Simulation summary

| Crystal | System | Theory | Remark | ⁶⁷Zn quadrupolar coupling constant C_Q [MHz] | η (EFG) |
|---|---|---|---|---|---|
| amorphous InGaZnO4 of low density (4.75 g/cm³) | Zn atom (bonded to 5 O; to 4 O without the defect; 3.53 Å from the defect) at an O vacancy holding one H (charge +1; as H on metal; the missing O was bonded to 2 Ga and 1 Zn; nearest metals Zn at 2.0 Å, Ga at 2.5 Å, Ga at 3.3 Å, In at 3.6 Å and In at 3.7 Å) | r2SCAN | such values missed their lab check; a learned potential made the glass; includes a lasting rearrangement of the glass | 18.4 | 0.66 |